DFT results

compound & space group & functional & result \\
\hline
lanthanum copper phosphide (La3Cu4P4) & Immm & r²SCAN & elastic modulus c11 204 GPa; elastic modulus c12 62.1 GPa; elastic modulus c13 56.1 GPa; elastic modulus c22 159 GPa; elastic modulus c23 87.5 GPa; elastic modulus c33 6.7 GPa \\
AuGe3Te4 & Amm2 & r2SCAN+rVV10 & elastic modulus c44 8.8 GPa; elastic modulus c55 32.1 GPa; elastic modulus c66 20.5 GPa \\
AgNiS2O8 & P-1 & r2SCAN+U & elastic modulus c45 4.2 GPa; elastic modulus c46 11.1 GPa; elastic modulus c56 16.6 GPa \\
Zn5Ga4Al2 & C2/m & r²SCAN & elastic modulus c11 91.2 GPa; elastic modulus c12 66.4 GPa; elastic modulus c13 48.2 GPa; elastic modulus c22 117 GPa; elastic modulus c23 50.8 GPa; elastic modulus c33 125 GPa \\
MgSiP2 & Pna21 & r²SCAN & elastic modulus c44 39.0 GPa; elastic modulus c55 27.6 GPa; elastic modulus c66 44.0 GPa \\
hafnium nitride (Hf5N4) & I4/m & r²SCAN & elastic modulus c16 2.2 GPa \\
intermetallic TiMn4Ga & C2/m & r²SCAN & elastic modulus c44 94.4 GPa; elastic modulus c55 61.9 GPa; elastic modulus c66 92.1 GPa; elastic modulus c15 32.3 GPa; elastic modulus c25 -2.6 GPa; elastic modulus c35 -49.9 GPa \\
YbAl2Cl8 & I41/acd & r2SCAN+rVV10 & elastic modulus c11 20.9 GPa; elastic modulus c12 16.3 GPa; elastic modulus c13 11.9 GPa; elastic modulus c33 22.0 GPa; elastic modulus c44 3.1 GPa; elastic modulus c66 1.3 GPa \\
intermetallic Ca4Cu3Au & Pmm2 & r²SCAN & elastic modulus c11 58.8 GPa; elastic modulus c12 33.9 GPa; elastic modulus c13 30.9 GPa; elastic modulus c22 72.3 GPa; elastic modulus c23 33.0 GPa; elastic modulus c33 64.0 GPa \\
MnMg4Te4S & I-4 & r2SCAN+rVV10 & elastic modulus c11 58.4 GPa; elastic modulus c12 33.5 GPa; elastic modulus c13 37.7 GPa; elastic modulus c33 54.2 GPa; elastic modulus c44 20.1 GPa; elastic modulus c66 16.1 GPa \\
YZn10Ga2 & Fmmm & r²SCAN & elastic modulus c44 68.1 GPa; elastic modulus c55 28.2 GPa; elastic modulus c66 44.0 GPa \\
MnNa2P5O15 & P2_1/m & r2SCAN+U & elastic modulus c46 -4.5 GPa \\
intermetallic ScNiZn5 & P4/mmm & r²SCAN & elastic modulus c11 157 GPa; elastic modulus c12 43.0 GPa; elastic modulus c13 79.8 GPa; elastic modulus c33 131 GPa; elastic modulus c44 62.4 GPa; elastic modulus c66 36.9 GPa \\
TiMnRhGa & I-4m2 & r²SCAN & elastic modulus c11 277 GPa; elastic modulus c12 49.2 GPa; elastic modulus c13 131 GPa; elastic modulus c33 214 GPa; elastic modulus c44 99.0 GPa; elastic modulus c66 6.2 GPa \\
magnesium cobalt niobium oxide (Mg2CoNb2O8) & C2/c & r2SCAN+U & elastic modulus c46 -0.7 GPa \\
mercury zinc selenide (HgZnSe2) & R3m & r2SCAN+rVV10 & elastic modulus c11 84.5 GPa; elastic modulus c12 43.2 GPa; elastic modulus c13 42.9 GPa; elastic modulus c33 104 GPa; elastic modulus c44 16.7 GPa; elastic modulus c14 -7.5 GPa \\